Simulation summary

Within LDA (VWN), L12 Al3Ti(111) (d_slab = 9.1 Å) (remark: doubtful: it includes the strain energy of another functional's geometry) is found to have an E_surf of 1.25 J/m^2. tetragonal intermetallic VRh6Ga in No. 123 was studied in PBEsol, where its density of electronic states g(E) within roughly 0.4 eV on either side of the Fermi level equals 0.902 states/eV per atom. Within HSE06, a neutral missing N atom (site 4 of 6) in trigonal scandium aluminum nitride (ScAl2N3) in No. 156 (48-atom supercell) (remark: doubtful) is found to have a total spin magnetic moment of the cell of 0.500 Bohr magnetons and a max. atomic spin moment ms of 0.066 Bohr magnetons. Within HSE06, Sc substituting for Zr in orthorhombic zirconium copper germanide (ZrCuGe) in No. 62 (on 1 of 8 sublattice sites) is found to have a density of electronic states g(E) within roughly 0.4 eV on either side of the Fermi level of 0.331 states/eV per atom. Within MACE-MPA-0 (machine-learned potential), neutral antisite Cd on the Te sublattice in hexagonal Cd3S2Te in No. 186 (48-site supercell, all Δμ = 0 relative to the elemental phases) is found to have a ΔEf of 1.89 eV. Within r2SCAN, a film with its surfaces parallel to the (110) planes of tungsten titanium oxide (WTiO4) (approximately 7 Å in thickness, {100}-oriented with respect to the parent tetragonal axes) is found to have a density of electronic states g(E) within roughly 0.2 eV on either side of the Fermi level of 0.309 states/eV per atom. Within HSE06, a neutral missing O atom (site 4 of 6) in CaCO3-IIIb (40-atom supercell) is found to have a theoretical widest gap in the density of states around EF of 4.844 eV and a theoretical highest occupied to lowest unoccupied eigenvalue gap of 4.844 eV. Within PBEsol, a neutral missing Pt atom (site 2 of 5) in tetragonal intermetallic ScHf3Pt12 in No. 123 (32-atom supercell) is found to have a density of electronic states g(E) within roughly 0.4 eV on either side of the Fermi level of 0.322 states/eV per atom.